Simulation summary

orthorhombic Ga2Ge2S5 [Pna21] (start: r²SCAN) was studied in G0W0 from r2SCAN, where its lowest direct r2SCAN+G0W0 bandgap equals 3.22 eV and its difference between the direct and fundamental band gaps (G0W0 from r2SCAN) equals 0.12 eV. Within r2SCAN, trigonal MoWC [P31m] is found to have a bulk modulus K of 333 GPa.